Simulation summary

one-shot HSE06 on r²SCAN+rVV10 orbitals and geometries gives a substrate-free TiO$_{2}$ film (tetragonal rutile, P42/mnm) with (110) orientation and 6 layers of cations (2 Dy_Ti and 1 V_O in a bare 2×1 cell of 38 Å², dopants in the first subsurface cation layer) (remark: not checked against measurements; the k-mesh can miss a band edge; 4f levels left out) an E$_{vac}$ − E$_{VBM}$ at the surface closest to the dopants of 8.63 eV and an ionization energy I of the face farther from the dopants of 8.37 eV.

one-shot HSE06 on r²SCAN+rVV10 orbitals and geometries gives a substrate-free GeO$_{2}$ film (tetragonal rutile, P42/mnm) with (100) orientation and 6 layers of cations (2×2 surface unit cell, area 51 Å², HF adsorbed on both sides, 3 on each) (remark: this method missed its lab check; sensitive to the arrangement of H; the k-mesh can miss a band edge) a bulk-referenced ionization potential on the side with the higher vacuum level of 9.34 eV and a depth of the bulk valence band maximum below the lower of the two surface vacuum levels of 8.82 eV.

HSE06 on r²SCAN+rVV10 geometries gives an isolated slab with 6 metal-atom layers built from bulk Fm-3m HfO$_{2}$ in the (100) orientation (double-sided H$_{2}$O adsorption, 1 per side per 25 Å² cell) (remark: not checked against measurements; the film left that phase as it relaxed, and what it became depends on the search; sensitive to the arrangement of H; the k-mesh can miss a band edge) an ionisation potential averaged over the two faces of 7.50 eV, a mean electron affinity of the two faces of 1.67 eV and a theoretical band gap E$_{g}$ (counting any surface states) of 5.8 eV.

r²SCAN+rVV10 predicts that a polar o-phase (Pca21) Hf$_{0.5}$Zr$_{0.5}$O$_{2}$ (001) film with 6 layers of metal ions and vacuum on both sides (polar axis c, Hf and Zr in alternate planes, with 2 × (O added as a peroxide) on each face per 26 Å² cell, faces named by its polarization as cut) (remark: not checked against measurements; the film left that phase as it relaxed, and what it became depends on the search; the k-mesh can miss a band edge) has an ionization energy at the positive polar face of 7.63 eV and an E$_{ea}$ (positively polarised face) of 4.34 eV.

r²SCAN+rVV10 gives a polar o-phase (Pca21) HfO$_{2}$ (100) film with 6 layers of metal ions and vacuum on both sides (neodymium substituted for hafnium in the second cation layer, 2 Nd and 1 oxygen vacancy per 51 Å² (1×2) cell, bare surfaces, polar axis along c) (remark: not checked against measurements; the doped film is only metastable; the k-mesh can miss a band edge; 4f levels left out) an E$_{vac}$ − E$_{VBM}$ at the surface closest to the dopants of 6.72 eV, an ionization energy I of the face farther from the dopants of 7.67 eV, an electron affinity of the surface near the dopants of 3.18 eV, a far-side electron affinity of 4.13 eV and a theoretical band gap E$_{g}$ (counting any surface states) of 3.5 eV.

one-shot HSE06 on r²SCAN+rVV10 orbitals and geometries gives a free-standing (111) film of 6 cation layers cut from polar orthorhombic (Pca21) HfO2 (polar axis c, with 1 × (OH⁻ added on the positive face and H⁺ added on the negative face), doped with 2 Al for Hf and 1 O vacancy per 45 Å² cell, dopants in the outermost cation layer at the polarization's negative face) (remark: not checked against measurements; includes a lasting rearrangement of the host; sensitive to the arrangement of H; the k-mesh can miss a band edge) an ionization energy at the positive polar face of 7.29 eV, an IP on the negative side of the polarization of 7.68 eV, an E$_{ea}$ (positively polarised face) of 1.91 eV, an electron affinity of the negative polar surface of 2.30 eV and a theoretical band gap E$_{g}$ (counting any surface states) of 5.4 eV.

r²SCAN+rVV10 predicts that a free-standing (001) slab of monoclinic (P21/c) Hf$_{0.5}$Zr$_{0.5}$O$_{2}$ with 6 cation layers (Hf and Zr in alternate planes, 2×1 cell, bare, doped with 1 La for Hf and 1 interstitial H per 53 Å² cell, dopants in the second cation layer at the face with the lower vacuum level before doping) (remark: not checked against measurements; includes a move of the H to the surface; the k-mesh can miss a band edge) has an ionisation energy at the face with the higher vacuum level before doping of 8.06 eV, an I$_{P}$ at the lower-vacuum-level face (pre-doping) of 7.29 eV, an electron affinity of the surface that had the higher vacuum level before doping of 3.74 eV, an electron affinity at the face with the lower vacuum level before doping of 2.96 eV and a theoretical band gap E$_{g}$ (counting any surface states) of 4.3 eV.

r²SCAN+rVV10 gives a β-Ga$_{2}$O$_{3}$(100) slab in vacuum (6 cation layers, bulk space group C2/m) (subsurface-doped with 1 Al for Ga per 35 Å² cell (second cation layer), 2×1, clean, cell for indices 12.2 × 3.0 × 5.8 Å) (remark: not checked against measurements; the k-mesh can miss a band edge) an E$_{vac}$ − E$_{VBM}$ at the surface closest to the dopants of 7.35 eV, an ionization energy I of the face farther from the dopants of 7.35 eV, an electron affinity of the surface near the dopants of 4.39 eV, a far-side electron affinity of 4.39 eV and a theoretical band gap E$_{g}$ (counting any surface states) of 3.0 eV.

HSE06 on r²SCAN+rVV10 geometries predicts that an unsupported 8-cation-layer ZrO$_{2}$ (010) slab cleaved from the centrosymmetric orthorhombic Pbcn phase (indices based on a 5.0 × 5.6 × 5.2 Å unit cell, bare surfaces) (remark: this method missed its lab check; the Pbcn crystal isn't quite a minimum; it may have no barrier to the lower form; only metastable; the k-mesh can miss a band edge) has an IP (bulk VBM, average of both sides) of 5.80 eV.

r²SCAN+rVV10 predicts that a free-standing (001) slab of monoclinic (P21/c) ZrO$_{2}$ with 6 cation layers (2×1 cell, bare faces, 2 scandium in place of zirconium and 1 oxygen vacancy per 54 Å² cell, dopants in the middle layers) (remark: not checked against measurements; the doped film is only metastable; the k-mesh can miss a band edge) has an ionisation potential referenced to the higher of the two faces' vacuum levels of 8.12 eV, an IE (lower-E$_{vac}$ face) of 7.87 eV, a χ (face with higher E$_{vac}$) of 4.13 eV, an electron affinity (EA) on the lower-vacuum-level side of 3.88 eV and a theoretical band gap E$_{g}$ (counting any surface states) of 4.0 eV.

r²SCAN+rVV10 gives a free-standing (001) film of 6 cation layers cut from antipolar orthorhombic (Pbca) Hf0.5Zr0.5O2 (indexed on a 10.0 × 5.2 × 5.1 Å cell, Hf and Zr in alternate planes, bare, doped with 1 Ge for Hf per 53 Å² cell, dopants in the outermost cation layer) (remark: not checked against measurements; the k-mesh can miss a band edge) an E$_{vac}$ − E$_{VBM}$ at the surface closest to the dopants of 7.29 eV, an ionization energy I of the face farther from the dopants of 7.07 eV, an electron affinity of the surface near the dopants of 3.31 eV, a far-side electron affinity of 3.09 eV and a theoretical band gap E$_{g}$ (counting any surface states) of 4.0 eV.

r²SCAN+rVV10 predicts that a polar o-phase (Pca21) Hf$_{0.5}$Zr$_{0.5}$O$_{2}$ (100) film with 6 layers of metal ions and vacuum on both sides (polarization along c, Hf and Zr in alternating planes, 1×2 cell, clean surfaces, 2 Sm substituting for Hf and 1 O vacancy per 51 Å² cell, dopants in the central layers) (remark: not checked against measurements; the doped film is only metastable; the k-mesh can miss a band edge; 4f levels left out) has an ionisation energy at the face with the higher vacuum level before doping of 7.38 eV, an I$_{P}$ at the lower-vacuum-level face (pre-doping) of 7.65 eV, an electron affinity of the surface that had the higher vacuum level before doping of 3.44 eV, an electron affinity at the face with the lower vacuum level before doping of 3.71 eV and a theoretical band gap E$_{g}$ (counting any surface states) of 3.9 eV.

r²SCAN+rVV10 predicts that a free-standing wurtzite (P6_3mc) GaN(0001) slab with 10 cation layers (2×2 cell, adsorbates: OH⁻ (positive face) and H⁺ (negative face), coverage 3 per 35 Å² on each face) (remark: not checked against measurements; sensitive to the arrangement of H; the k-mesh can miss a band edge) has an ionization energy at the positive polar face of 5.12 eV and an E$_{ea}$ (positively polarised face) of 3.10 eV.

one-shot HSE06 on r²SCAN+rVV10 orbitals and geometries gives a β-Ga$_{2}$O$_{3}$(100) slab in vacuum (6 cation layers, bulk space group C2/m) (indexed on a 12.2 × 3.0 × 5.8 Å cell, 2×1 cell, bare, doped with 2 N for O and 1 O vacancy per 35 Å² cell, dopants in the second cation layer) (remark: not checked against measurements; the k-mesh can miss a band edge) an E$_{vac}$ − E$_{VBM}$ at the surface closest to the dopants of 6.60 eV, an ionization energy I of the face farther from the dopants of 7.79 eV, an electron affinity of the surface near the dopants of 3.69 eV, a far-side electron affinity of 4.87 eV and a theoretical band gap E$_{g}$ (counting any surface states) of 2.9 eV.

r²SCAN+rVV10 gives a free-standing 9-cation-layer film of hexagonal P-3m1 La$_{2}$O$_{3}$ with (11$\bar{2}$0) faces (indices based on a 3.9 × 3.9 × 6.1 Å unit cell, bare surfaces) (remark: the same calculation in HSE06 missed its lab check; the k-mesh can miss a band edge) an IP (bulk VBM, average of both sides) of 4.37 eV.

r²SCAN+rVV10 gives a β-Ga$_{2}$O$_{3}$(100) slab in vacuum (6 cation layers, bulk space group C2/m) (indexed on a 12.2 × 3.0 × 5.8 Å cell, 2×1 cell, bare, doped with 1 Sn for Ga and 1 N for O per 35 Å² cell, dopants in the outermost cation layer) (remark: not checked against measurements; the k-mesh can miss a band edge) an E$_{vac}$ − E$_{VBM}$ at the surface closest to the dopants of 6.36 eV, an ionization energy I of the face farther from the dopants of 6.26 eV, an electron affinity of the surface near the dopants of 4.55 eV, a far-side electron affinity of 4.45 eV and a theoretical band gap E$_{g}$ (counting any surface states) of 1.8 eV.